Calculated properties

compound; system; functional; remark; result
amorphous SiO2 surface bearing 4.1 OH groups per nm²; reaction O-H* + HfCp(NMe2)3 → O-Hf(C5H5)(NMe2)2* + HNMe2 (HfCp(NMe2)3 = (cyclopentadienyl)tris(dimethylamido)hafnium), surface cell area 1.45 nm²; rev-vdW-DF2//r2SCAN+rVV10; "r2SCAN+rVV10 missed its lab check on barriers; one patch of a glass that a learned potential made; the slab has a lower form"; "ΔE_TS (vs. separated reactants) -1.46 eV; largest barrier from any local minimum along the path 0.26 eV"
bare Ru(0001) surface; "reaction Ru(tmm)(CO)3 → Ru(tmm)(CO)2* + CO* (Ru(tmm)(CO)3 = tricarbonyl(trimethylenemethane)ruthenium) at a full inhibitor layer of butylamine (bound by BuNH2 → C4H10N* + ½ H2; 2.5 per nm²), surface cell area 1.57 nm²"; optB88-vdW//r2SCAN+rVV10; "not checked against measurements; from a constrained structure, not a true saddle; the inhibitors move aside, over an unknown barrier; the top may be a constrained point on the way into the layer"; "ΔE_TS (vs. separated reactants) 0.51 eV; increase in TS energy caused by the inhibitor, relative to the uninhibited surface, each at its best site 3.66 eV"